First-principles data

We ran SevenNet-0 (machine-learned potential) on an O dopant on a H site (O_H) in tetragonal zirconium dihydride (site fraction 1/32) and found that its substitution energy is -3.12 eV. We ran GLLB-SC on MgPbSeTe in R3m and found that its direction-averaged hole mass mh (harmonic mean) is 0.324 m0. When GeSi2C2Sn in P3m1 is calculated with r²SCAN, the unit cell dimension a is 3.499 Å and the length of lattice vector c is 8.802 Å. We ran RPBE+D3 on the (11-20) face of InGaNAs in P3m1 (thickness t = 5.6 Å) and found that its ionization potential (IP) is 4.62 eV.